Calculated properties

| formula | system | functional | remark | ²⁹Si Fermi contact term [MHz] | ²⁹Si anisotropic HFCC A$_{aniso}$ (A∥ = A$_{iso}$ + 2A_aniso) [MHz] |
|---|---|---|---|---|---|
| Si (silicon) | Sc interstitial, charge 0, spin 3/2, about Td symmetry, nucleus: Si with 4 Si at 2.34 to 2.35 Å, 4.54 Å from the atom with the most spin, mean of 12 alike | HSE06 | the ground state is unsure; sensitive to the k-mesh; the isotropic part lacks core polarization | -8.04 | -0.05 |
| 4H-silicon carbide | pair made of a substitutional P impurity at the C site and a H interstitial, 4H polytype, charge +1, spin 1/2, on the hexagonal site of C, about Cs symmetry, nucleus: Si with 3 C at 1.85 to 1.86 Å and 1 P at 2.18 Å, 3.88 Å from the atom with the most spin | PBEsol on HSE06 geometries | this charge is never the stable one; the isotropic part lacks core polarization | -71.0 | -15.8 |